First-principles data

[r2SCAN+rVV10] bare Si(001)-2×1 in a supercell containing four dimers, reaction SiH2Cl2(g) → SiH2Cl* + Cl* (dissociative adsorption; the two halves go to facing atoms of two dimer rows) at whichever two nearby dimer atoms give the lowest path (bare Si and bare Si), 1.18 nm² simulation cell (remark: a state with two lone dangling bonds may have a lower, spin-polarized form; its electronic state is in doubt): zero-point vibrational contribution to the energy of reaction, with the separated reactants as the zero of energy and the product as the final state = 0.03 eV
[r2SCAN+rVV10] fluorinated β-Ga2O3(010), with 11.6 F per nm², ligand transfer F* + Sn(acac)2 → acac* + SnF(acac), which hands acac to a top Ga atom (originally bonded to 3 F and 2 O), 1.37 nm² cell (remark: the surface is metastable, as it has a lower form): ZPVE correction to ΔE_rxn (separated products relative to separated reactants) = 0.00 eV
[r2SCAN+rVV10] hydroxylated α-cristobalite SiO2(101) (4.9 OH/nm², single silanols), etch step (*O)3Hf(OH) + HF(g) → (*O)3HfF + H2O(g) (HF replacing OH; Hf in place of the reacting Si atom), lateral cell size: 1.63 nm²: ΔE_ZPE (separated reactants → separated products) = 0.03 eV
[r2SCAN+rVV10] Si0.5Ge0.5(100)-(2×1), with one Cl on each dimer atom, etch step (*Si)SiCl3 + H(g) → *Si• + SiHCl3(g) (H• breaking the last Si-Si back bond; once the site has reacted with 2 Cl2), 1.22 nm² cell (remark: includes the strain of a crowded layer; one random arrangement of the alloy; other bonds change too): ZPVE correction to ΔE_rxn (separated products relative to separated reactants) = 0.21 eV
[r2SCAN+rVV10] clean rutile TiO2(110) surface, etch step HCl(g) → Cl (on 1 Ti) + H (on 1 O) (HCl splitting its H-Cl bond, starting over Ti and O), in-plane supercell area: 1.15 nm2 (remark: sensitive to the slab's thickness): difference in zero-point vibrational energy between the product and the separated reactants = 0.13 eV
[r2SCAN+rVV10] glassy Hf2Si2O5N2, reaction Hf-N + HF → Hf-F + H-N of one molecule with one Hf-N bond, for one representative 2.21 Å Hf–N bond, attacked Hf coordinated by 5 O and 1 N, leaving N by 1 Si and 3 Hf, at 99°, 104° and 120° to the breaking bond (remark: a learned potential made the glass; other bonds change too; the molecule splits at another bond first; the attacked bond doesn't fully break): zero-point vibrational energy correction to the reaction energy (isolated molecule and bare glass as reactants) = 0.12 eV
[r2SCAN+rVV10] Al(111) with its terrace covered by 5.4 Cl per nm², etch step *AlCl + *Cl → AlCl2(g) (the Al is an adatom, and takes Cl from the terrace), in-plane supercell area: 1.10 nm2 (remark: another form of the site takes a further ligand with no barrier; the open-shell product is less sure): ZPE correction to the reaction energy toward the non-interacting products = -0.02 eV